According to r2SCAN+rVV10, 2,2,6,6-tetramethyl-3,5-heptanedione (enol) adsorbed on Si(100)-(2×1), with one OH and one H on each dimer, and every OH on the same side of the row (molecular adsorbate, areal density 0.42 nm⁻²) (remark: not checked against measurements) has an E_ad (negative values indicate attraction to the surface) of -0.84 eV.
At the RPBE//rev-vdW-DF2 level, cyclo-CH2CH2CH2CH2CH2 adsorbed on the Al/Ni-terminated NiAl(110) surface (remark: the same calculation in rev-vdW-DF2 missed its lab check) shows an adsorption energy, with more negative values meaning stronger binding of 0.24 eV and a formation energy ΔE_f with respect to gaseous CH4 and H2 of 4.34 eV.
At the ωB97M-V//r2SCAN+rVV10 level, Hf(NMe2)4 adsorbed on amorphous HfO2 with 6.7 F per nm² (molecular adsorbate, areal density 0.84 nm⁻²) (remark: not checked against measurements; one small patch, and a learned potential made the glass; the surface is metastable, as it has a lower form) shows an E_ad (negative values indicate attraction to the surface) of -3.04 eV.
At the r2SCAN+rVV10//rev-vdW-DF2 level, Mo(321) with adsorbed MoOF4 (remark: the same calculation in rev-vdW-DF2 missed its lab check; some starts fell apart, so it may be short-lived) shows an adsorption energy, with more negative values meaning stronger binding of -5.09 eV and an E_f (vs. Mo(s), HF(g), H2O(g), H2(g)) of -6.33 eV.